First-principles data

Pd3Au2Cd (Cmmm) (pair: Au Cd) was studied in PET-MAD, in a cluster expansion on structures that the potential relaxed and DFT didn't, where its antisite concentration at 1000 K from a cluster expansion fitted to a machine-learned potential equals 66.7 % and its chemical ordering energy from a cluster expansion fitted to a machine-learning potential equals 7 meV/atom.